Simulation summary

Within optB88-vdW, LiPN2 [I-42d] is found to have a computed minimum vertical band gap of 4.752 eV.